{"formula": "C₃₀H₃₆Br₂N₂O₄", "sg": "P-1, No. 2", "xc": "r2SCAN+rVV10", "electron effective mass [m_e]": 5.30}
{"formula": "Na8SnSi6O18", "sg": "R-3m", "xc": "r²SCAN", "electron effective mass [m_e]": 0.51}
{"formula": "CuMg2Co3O8", "sg": "R3m", "xc": "r2SCAN+U", "electron effective mass [m_e]": 7.60}
{"formula": "In₃BiK₄O₈", "sg": "R-3m, No. 166", "xc": "r²SCAN", "electron effective mass [m_e]": 0.54}
{"formula": "AlCeTlS₄", "sg": "P2₁/m, No. 11", "xc": "r2SCAN+rVV10", "electron effective mass [m_e]": 34.00}
{"formula": "CsNaZn3O4", "sg": "Cm", "xc": "r²SCAN", "electron effective mass [m_e]": 0.31}
{"formula": "MgCeSbN", "sg": "P4/nmm, No. 129", "xc": "r²SCAN", "electron effective mass [m_e]": 9.90}
{"formula": "TiCa₂O₄", "sg": "Fddd, No. 70", "xc": "r²SCAN", "electron effective mass [m_e]": 0.72}
{"formula": "ZrBa₂Te₄", "sg": "P2₁/m, No. 11", "xc": "r2SCAN+rVV10", "electron effective mass [m_e]": 0.96}
{"formula": "bismuth trifluoride", "sg": "P-3c1, No. 165", "xc": "r²SCAN", "electron effective mass [m_e]": 2.30}
{"formula": "Rh₅ZnS₈", "sg": "F-43m, No. 216", "xc": "r²SCAN", "electron effective mass [m_e]": 1.00}
{"formula": "K4V2O7", "sg": "C2/m", "xc": "r²SCAN", "electron effective mass [m_e]": 5.20}
{"formula": "BiPrK₂S₄", "sg": "P2/m, No. 10", "xc": "r2SCAN+rVV10", "electron effective mass [m_e]": 0.47}
{"formula": "Cs4Sr3Br10", "sg": "I4/mmm", "xc": "r2SCAN+rVV10", "electron effective mass [m_e]": 0.39}
{"formula": "ScBi₃Se₆", "sg": "P2₁/m, No. 11", "xc": "r2SCAN+rVV10", "electron effective mass [m_e]": 0.50}
{"formula": "NpPb₂RbCl₈", "sg": "Pmmm, No. 47", "xc": "r2SCAN+rVV10", "electron effective mass [m_e]": 23.00}